{"formula": "Cu3Al", "sg": "Pmmn", "case": "0.2 at.% excess Al, with the a axis shorter than b", "xc": "RPBE + transition-state theory with r2SCAN vibrations", "remark": "the same calculation in r2SCAN missed its lab check on diffusion in compounds; leaves out a mechanism that could be faster; a lower path may exist", "Arrhenius activation energy of the b-axis net-transport diffusion coefficient (not the tracer one) of Al at 300 °C [eV]": 1.51, "log₁₀ of the b-axis Al diffusivity for net mass transport (not the tracer diffusivity) in cm²/s at 100 °C": -23.8, "log₁₀ of the b-axis Al diffusivity for net mass transport (not the tracer diffusivity) in cm²/s at 300 °C": -17.0, "log₁₀ of the b-axis Al diffusivity for net mass transport (not the tracer diffusivity) in cm²/s at 400 °C": -14.9}
{"formula": "ZrAl", "sg": "Cmcm", "case": "0.2 at.% excess Zr", "xc": "PBEsol + transition-state theory with r2SCAN vibrations", "remark": "the same calculation in r2SCAN missed its lab check on diffusion in compounds; a lower path may exist", "Arrhenius activation energy of the b-axis net-transport diffusion coefficient (not the tracer one) of Al at 300 °C [eV]": 3.27, "log₁₀ of the b-axis Al diffusivity for net mass transport (not the tracer diffusivity) in cm²/s at 100 °C": -47.7, "log₁₀ of the b-axis Al diffusivity for net mass transport (not the tracer diffusivity) in cm²/s at 300 °C": -32.3, "log₁₀ of the b-axis Al diffusivity for net mass transport (not the tracer diffusivity) in cm²/s at 400 °C": -28.0}
{"formula": "Al₃Zr₄", "sg": "P6/mmm, no. 191", "case": "off-stoichiometric, +0.2 at.% Zr", "xc": "RPBE + transition-state theory with r2SCAN vibrations", "remark": "the same calculation in r2SCAN missed its lab check on diffusion in compounds; leaves out a mechanism that could be faster; a lower path may exist", "activation energy for net-transport (non-tracer) diffusion of Al along the c axis at 300 °C [eV]": 5.78, "log₁₀ of the c-axis Al diffusivity for net mass transport (not the tracer diffusivity) in cm²/s at 100 °C": -74.0, "log₁₀ of the c-axis Al diffusivity for net mass transport (not the tracer diffusivity) in cm²/s at 300 °C": -46.8, "log₁₀ of the c-axis Al diffusivity for net mass transport (not the tracer diffusivity) in cm²/s at 400 °C": -39.3}
{"formula": "Al₃Ni₅", "sg": "Cmmm, no. 65", "case": "0.2 at.% Al excess, a < b", "xc": "r2SCAN + transition-state theory with r2SCAN vibrations", "remark": "this method missed its lab check on diffusion in compounds; a lower path may exist", "activation energy for net-transport (non-tracer) diffusion of Al along the c axis at 300 °C [eV]": 3.11, "log₁₀ of the c-axis Al diffusivity for net mass transport (not the tracer diffusivity) in cm²/s at 100 °C": -41.9, "log₁₀ of the c-axis Al diffusivity for net mass transport (not the tracer diffusivity) in cm²/s at 300 °C": -28.0, "log₁₀ of the c-axis Al diffusivity for net mass transport (not the tracer diffusivity) in cm²/s at 400 °C": -23.9, "frequency factor D0 for net transport of aluminum along c, as distinct from tracer diffusion [cm²/s]": 0.2, "activation volume ΔV* of the net-transport diffusion coefficient of Al along c (not the tracer coefficient) [atomic volumes]": 0.79}
{"formula": "Al₅Mo", "sg": "R-3c, no. 167", "case": "off-stoichiometric, +0.2 at.% Al", "xc": "RPBE + transition-state theory with r2SCAN vibrations", "remark": "the same calculation in r2SCAN missed its lab check on diffusion in compounds; a lower path may exist", "activation energy for net-transport (non-tracer) diffusion of Al in the basal plane at 300 °C [eV]": 1.37, "base-10 logarithm of the in-plane (basal) diffusion coefficient of Al for net transport rather than tracer motion, in cm²/s, at 100 °C": -19.8, "base-10 logarithm of the in-plane (basal) diffusion coefficient of Al for net transport rather than tracer motion, in cm²/s, at 300 °C": -13.3, "base-10 logarithm of the in-plane (basal) diffusion coefficient of Al for net transport rather than tracer motion, in cm²/s, at 400 °C": -11.5}
{"formula": "Al₃Pd₂", "sg": "P-3m1, no. 164", "case": "off-stoichiometric, +0.2 at.% Al", "xc": "RPBE + transition-state theory with r2SCAN vibrations", "remark": "the same calculation in r2SCAN missed its lab check on diffusion in compounds; a lower path may exist", "activation energy for net-transport (non-tracer) diffusion of Al along the c axis at 300 °C [eV]": 0.75, "log₁₀ of the c-axis Al diffusivity for net mass transport (not the tracer diffusivity) in cm²/s at 100 °C": -12.5, "log₁₀ of the c-axis Al diffusivity for net mass transport (not the tracer diffusivity) in cm²/s at 300 °C": -8.9, "log₁₀ of the c-axis Al diffusivity for net mass transport (not the tracer diffusivity) in cm²/s at 400 °C": -8.0}
{"formula": "AlCu", "sg": "C2/m, no. 12", "case": "stoichiometric, monoclinic cell with β = 125°", "xc": "r2SCAN + transition-state theory with r2SCAN vibrations", "remark": "this method missed its lab check on diffusion in compounds; leaves out a mechanism that could be faster; a lower path may exist", "activation energy for net-transport (non-tracer) diffusion of Al along the c axis at 300 °C [eV]": 2.06, "log₁₀ of the c-axis Al diffusivity for net mass transport (not the tracer diffusivity) in cm²/s at 100 °C": -27.9, "log₁₀ of the c-axis Al diffusivity for net mass transport (not the tracer diffusivity) in cm²/s at 300 °C": -18.3, "log₁₀ of the c-axis Al diffusivity for net mass transport (not the tracer diffusivity) in cm²/s at 400 °C": -15.6, "frequency factor D0 for net transport of aluminum along c, as distinct from tracer diffusion [cm²/s]": 0.6, "activation volume ΔV* of the net-transport diffusion coefficient of Al along c (not the tracer coefficient) [atomic volumes]": 0.50}
{"formula": "Al₃Ni", "sg": "Pnma, no. 62", "case": "off-stoichiometric, +0.2 at.% Ni", "xc": "RPBE + transition-state theory with r2SCAN vibrations", "remark": "the same calculation in r2SCAN missed its lab check on diffusion in compounds; leaves out a mechanism that could be faster; a lower path may exist", "Arrhenius activation energy of the b-axis net-transport diffusion coefficient (not the tracer one) of Al at 300 °C [eV]": 1.63, "log₁₀ of the b-axis Al diffusivity for net mass transport (not the tracer diffusivity) in cm²/s at 100 °C": -24.0, "log₁₀ of the b-axis Al diffusivity for net mass transport (not the tracer diffusivity) in cm²/s at 300 °C": -16.3, "log₁₀ of the b-axis Al diffusivity for net mass transport (not the tracer diffusivity) in cm²/s at 400 °C": -14.2}
{"formula": "AlRe₂", "sg": "I4/mmm, no. 139", "case": "off-stoichiometric, +0.2 at.% Re", "xc": "r2SCAN + transition-state theory with r2SCAN vibrations", "remark": "this method missed its lab check on diffusion in compounds; a lower path may exist", "activation energy for net-transport (non-tracer) diffusion of Al along the c axis at 300 °C [eV]": 6.51, "log₁₀ of the c-axis Al diffusivity for net mass transport (not the tracer diffusivity) in cm²/s at 100 °C": -88.6, "log₁₀ of the c-axis Al diffusivity for net mass transport (not the tracer diffusivity) in cm²/s at 300 °C": -57.9, "log₁₀ of the c-axis Al diffusivity for net mass transport (not the tracer diffusivity) in cm²/s at 400 °C": -49.4, "frequency factor D0 for net transport of aluminum along c, as distinct from tracer diffusion [cm²/s]": 0.2, "activation volume ΔV* of the net-transport diffusion coefficient of Al along c (not the tracer coefficient) [atomic volumes]": 1.09}
{"formula": "Al₂Sc", "sg": "Fd-3m, no. 227", "case": "off-stoichiometric, +0.2 at.% Al", "xc": "PBEsol + transition-state theory with r2SCAN vibrations", "remark": "the same calculation in r2SCAN missed its lab check on diffusion in compounds; a lower path may exist", "-d ln D/d(1/kBT) at 300 °C, D being the net-transport (not tracer) diffusivity of Al [eV]": 2.45, "log10 of the mass-transport (non-tracer) diffusion coefficient of Al in cm²/s at 100 °C": -33.0, "log10 of the mass-transport (non-tracer) diffusion coefficient of Al in cm²/s at 300 °C": -21.5, "log10 of the mass-transport (non-tracer) diffusion coefficient of Al in cm²/s at 400 °C": -18.3}
{"formula": "Al2Ti", "sg": "Cmmm", "case": "stoichiometric crystal, with the a axis shorter than b", "xc": "PBEsol + transition-state theory with r2SCAN vibrations", "remark": "the same calculation in r2SCAN missed its lab check on diffusion in compounds; a lower path may exist", "activation energy for net-transport (non-tracer) diffusion of Al along the c axis at 300 °C [eV]": 2.79, "log₁₀ of the c-axis Al diffusivity for net mass transport (not the tracer diffusivity) in cm²/s at 100 °C": -39.2, "log₁₀ of the c-axis Al diffusivity for net mass transport (not the tracer diffusivity) in cm²/s at 300 °C": -26.1, "log₁₀ of the c-axis Al diffusivity for net mass transport (not the tracer diffusivity) in cm²/s at 400 °C": -22.4}
{"formula": "Al₃Li", "sg": "Pm-3m, no. 221", "case": "off-stoichiometric, +0.2 at.% Li", "xc": "r2SCAN + transition-state theory with r2SCAN vibrations", "remark": "this method missed its lab check on diffusion in compounds; a lower path may exist", "-d ln D/d(1/kBT) at 300 °C, D being the net-transport (not tracer) diffusivity of Al [eV]": 1.65, "log10 of the mass-transport (non-tracer) diffusion coefficient of Al in cm²/s at 100 °C": -23.6, "log10 of the mass-transport (non-tracer) diffusion coefficient of Al in cm²/s at 300 °C": -16.0, "log10 of the mass-transport (non-tracer) diffusion coefficient of Al in cm²/s at 400 °C": -13.8, "D0 of Al for net transport (not tracer diffusion) [cm²/s]": 0.03, "activation volume describing the pressure dependence of the net-transport, non-tracer diffusivity of Al [atomic volumes]": 0.94}
{"formula": "Ru2Al3", "sg": "I4/mmm", "case": "0.2 at.% excess Al", "xc": "RPBE + transition-state theory with r2SCAN vibrations", "remark": "the same calculation in r2SCAN missed its lab check on diffusion in compounds; uses lower magnetic states in which it wasn't relaxed; a lower path may exist", "activation energy for net-transport (non-tracer) diffusion of Al in the basal plane at 300 °C [eV]": 2.85, "base-10 logarithm of the in-plane (basal) diffusion coefficient of Al for net transport rather than tracer motion, in cm²/s, at 100 °C": -43.3, "base-10 logarithm of the in-plane (basal) diffusion coefficient of Al for net transport rather than tracer motion, in cm²/s, at 300 °C": -30.3, "base-10 logarithm of the in-plane (basal) diffusion coefficient of Al for net transport rather than tracer motion, in cm²/s, at 400 °C": -26.4}
{"formula": "RuAl", "sg": "Pm-3m", "case": "stoichiometric crystal", "xc": "RPBE + transition-state theory with r2SCAN vibrations", "remark": "the same calculation in r2SCAN missed its lab check on diffusion in compounds; uses lower magnetic states in which it wasn't relaxed; a lower path may exist", "-d ln D/d(1/kBT) at 300 °C, D being the net-transport (not tracer) diffusivity of Al [eV]": 4.51, "log10 of the mass-transport (non-tracer) diffusion coefficient of Al in cm²/s at 100 °C": -61.2, "log10 of the mass-transport (non-tracer) diffusion coefficient of Al in cm²/s at 300 °C": -40.0, "log10 of the mass-transport (non-tracer) diffusion coefficient of Al in cm²/s at 400 °C": -34.1}
{"formula": "Al₂Lu", "sg": "Fd-3m, no. 227", "case": "at stoichiometry", "xc": "RPBE + transition-state theory with r2SCAN vibrations", "remark": "the same calculation in r2SCAN missed its lab check on diffusion in compounds; a lower path may exist", "-d ln D/d(1/kBT) at 300 °C, D being the net-transport (not tracer) diffusivity of Al [eV]": 2.16, "log10 of the mass-transport (non-tracer) diffusion coefficient of Al in cm²/s at 100 °C": -30.2, "log10 of the mass-transport (non-tracer) diffusion coefficient of Al in cm²/s at 300 °C": -20.0, "log10 of the mass-transport (non-tracer) diffusion coefficient of Al in cm²/s at 400 °C": -17.2}
{"formula": "titanium trialuminide (Al₃Ti)", "sg": "I4/mmm, no. 139", "case": "D0_22-ordered, no deviation from stoichiometry", "xc": "RPBE + transition-state theory with r2SCAN vibrations", "remark": "the same calculation in r2SCAN missed its lab check on diffusion in compounds; a lower path may exist", "activation energy for net-transport (non-tracer) diffusion of Al along the c axis at 300 °C [eV]": 3.26, "log₁₀ of the c-axis Al diffusivity for net mass transport (not the tracer diffusivity) in cm²/s at 100 °C": -44.3, "log₁₀ of the c-axis Al diffusivity for net mass transport (not the tracer diffusivity) in cm²/s at 300 °C": -29.0, "log₁₀ of the c-axis Al diffusivity for net mass transport (not the tracer diffusivity) in cm²/s at 400 °C": -24.7}